Computed values

The (110) surface of La8AgCu2 in C2/m (5.0 Å film) was studied in GGA-PBEsol, where its vacuum work function equals 2.77 eV.

Within MACE-MPA-0 (machine-learned potential), a neutral copper-on-aluminum antisite defect in Al1 Cu2 Ga1 Te4 in I4̄2m (32-atom cell, from the pure elements) is found to have a formation enthalpy of 1.02 eV.

Within HSE, a neutral titanium vacancy in C6 Ta3 Ti1 V2 in P3m1 (48-atom cell, from the pure elements) (remark: doubtful: it includes the strain energy of another functional's geometry) is found to have a formation enthalpy of 6.72 eV.

Mn4 Ti5 W1 in P4/mmm was studied in r²SCAN, where its near-Fermi-level density of states (DOS, window half-width ≈ 0.2 eV) equals 1.099 states/eV per atom, its polycrystalline shear modulus in the Voigt-Reuss-Hill approximation equals 46.22 GPa, its E_VRH equals 128.5 GPa, its c11 equals 318.4 GPa, its c12 equals 138.0 GPa and its c13 equals 142.6 GPa.

Within AM05, α-Sr₂CrO₄ is found to have a near-Fermi-level density of states (DOS, window half-width ≈ 0.4 eV) of 0.355 states/eV per atom, a DOS spin polarization near EF of 89.19 % and a largest atomic spin magnetic moment of 1.778 Bohr magnetons.

Within r²SCAN, Au6 Rh1 Zr2 in C2/m is found to have a mean atomic volume of 17.8 Å^3/atom.

Within HSE, the (110) surface of BiAsSe in Pnma (8.7 Å film) is found to have an electron affinity χ of 3.66 eV.

Within r²SCAN, the barium disilicide (010) surface in C2/m (8.3 Å film) is found to have a γ_surf of 0.61 J/m2.

Ga1 Mn3 Pt12 in P4/mmm was studied in LDA, where its largest atomic spin magnetic moment equals 3.614 Bohr magnetons.

Within GGA-PBEsol, Ag4 Zn1 in C2/m is found to have a lowest zone-centre optic mode frequency (negative when imaginary) of 85.49 1/cm.

the Ba1 Cu1 Si1 (001) surface in P2₁3 (9.8 Å film) was studied in r²SCAN, where its vacuum work function equals 2.85 eV.

Within r²SCAN, the Ir5 Ti6 (010) surface in Cmmm (12.7 Å film) is found to have a calculated band gap of 0.00 eV.

LiNbO3-type magnesium titanate was studied in GGA-PBEsol, where its polycrystalline shear modulus in the Voigt-Reuss-Hill approximation equals 84.06 GPa, its E_VRH equals 216.7 GPa, its c11 equals 318.6 GPa and its c12 equals 128.3 GPa.

Within HSE, Au5Ag4Zn4 in I4/m (remark: doubtful: it includes the strain energy of another functional's geometry) is found to have an E_f of -0.15 eV per atom.

Within HSE12s, Na2 O4 Rb1 Sb1 in I4̄2m is found to have a calculated band gap of 4.83 eV.

A neutral zinc vacancy in In2 Zn1 Zr3 in P4/mmm (24-atom cell) was studied in GGA-PBEsol, where its near-Fermi-level density of states (DOS, window half-width ≈ 0.4 eV) equals 0.765 states/eV per atom.

Within GGA-PBEsol, a neutral P-on-Si antisite in Y4SiPTe2 in P2/m (32-atom cell) is found to have a near-Fermi-level density of states (DOS, window half-width ≈ 0.4 eV) of 0.306 states/eV per atom.

the F1 Se1 Zn1 (100) surface in C2 (6.8 Å film) was studied in r²SCAN+D3(BJ)-ATM, where its electron affinity χ equals 5.08 eV.

the As2 La2 Pt1 (101̄0) surface in P6₃/mmc (11.3 Å film) was studied in r²SCAN+D3(BJ)-ATM+SOC, where its vacuum work function equals 3.09 eV.

Within mBEEF, a neutral rhodium vacancy in Ca2 Ge1 Rh1 Sn1 in C2/m (30-atom cell, from the pure elements) (remark: doubtful: it includes the strain energy of another functional's geometry) is found to have a formation enthalpy of 2.39 eV.

Within LDA, a neutral tungsten vacancy in Co2 Si3 W1 in P4̄m2 (24-atom cell, from the pure elements) (remark: doubtful: it includes the strain energy of another functional's geometry) is found to have a formation enthalpy of 2.54 eV.

Within HSE, Bi substituting for S in chalcopyrite CuInS2 in I-42d (1 in 16) (remark: doubtful: it includes the strain energy of another functional's geometry) is found to have a substitution energy E_sub of 2.54 eV.

Within PET-OMat-S (machine-learned potential), a potassium-on-rubidium substitution in Br5 Rb1 Sn2 in Fmmm (1 in 4) is found to have a substitution energy E_sub of 0.12 eV.

Within r²SCAN+rVV10, a neutral nitrogen vacancy in C1 N1 Si1 Ti3 in P3̄m1 (48-atom cell, from the pure elements) is found to have a formation enthalpy of 3.91 eV.